Computed values

Q: What does r2SCAN with HSE06 band edges give for Sc on Mg's site in MgSeO3 (Pnma) (in the growth that favours it most)?
A: The formation energy for EF in the middle of the band gap is 1.54 eV.

Task: estimate the r2SCAN with HSE06 band edges result for the F(O) defect in triclinic Cs₃LiTi₇O₁₆ (P1, #1) (1a position (0.15, 0.44, 0.23), optimal growth conditions for forming this defect) (remark: further charges may be stable; Its formation energy is below zero at every Fermi level, so either the crystal takes up this defect in bulk, or a competing phase that would limit it isn't listed).
Answer: formation energy for EF in the middle of the band gap -1.57 eV

Task: estimate the r2SCAN result for ilmenite-type CuVO3 (R-3).
Answer: theoretical energy gap 0.7 eV

Task: estimate the r2SCAN with HSE06 band edges result for the v(O) defect in tetragonal BaAu₂O₄ (I4₁/a, #88).
Answer: PL band width W(300 K) for hole capture by the -1 state 0.36 eV

Task: estimate the r2SCAN result for a (101̄1)-oriented MAX-phase Nb₂GaC surface (top layer C, then Ga).
Answer: work function 4.5 eV

Task: estimate the r2SCAN result for migration of the chlorine interstitial in rhombohedral LaAlO₃ (1+ charge state) (remark: this method missed its lab check).
Answer: three-dimensional diffusion barrier 1.70 eV

Q: What does r2SCAN with HSE06 band edges give for the In(Ga) defect in orthorhombic ZnInGaO₄ (Cmcm, #63) (in the growth limit that most favours this defect)?
A: The formation energy in the 0 charge state with the Fermi level at the valence band maximum is 0.65 eV.

Task: estimate the r2SCAN+rVV10 result for a (100)-oriented monoclinic K₃BS₃ surface (P2₁/c, #14) (top layer K, then S).
Answer: direction-averaged surface stress (tensile positive) 0.5 N/m